Simulation summary

Crystal; Space group; Case; Theory; Remark; Surface energy [J m-2]
Ta2Ni3; P4/nmm; (110) surface, 4.4 Å film; MACE-MPA-0 (machine-learned potential); -; 1.89
(001) Sn2Au3Ge2 surface; C2/m; 12.5-Å-thick slab; DFT-PBEsol; -; 0.75
(100) Mo3Ti surface; Cmmm; 9.4-Å-thick slab; DFT-r2SCAN; -; 3.18
(010) Cu3NiPt surface; Imm2; 5.3-Å-thick slab; DFT-r2SCAN; -; 1.93
WPt4Cu3; I4/mmm; (100) surface, 3.9 Å film; BEEF-vdW; doubtful: it includes the strain energy of another functional's geometry; 1.80
(001) InPt8 surface; I4/mmm; 3.9-Å-thick slab; PET-MAD-S 1.6 (machine-learned potential); -; 1.90
(001) Al8Rh2Fe surface; Immm; 10.7-Å-thick slab; DFT-r2SCAN; not the ground state; 1.80
(110) CuMg4O5 surface; I4/mmm; 4.2-Å-thick slab; DFT-HSE06; doubtful: it includes the strain energy of another functional's geometry; 0.76